Calculated properties

formula	system	theory	remark	most stable charge state from the VBM to the CBM of 4H-SiC [e]
a Si dangling bond (backed by three C) with added F near the interface of SiO2 on the polar faces of 4H-SiC (model 3)	0.7 Å into the 4H-SiC from interface 1, the Si face, (0001), of 4H-SiC against SiO2	HSE06 hybrid DFT	one site in one model; shallow levels aren't counted; a lower structure may be missing	0.00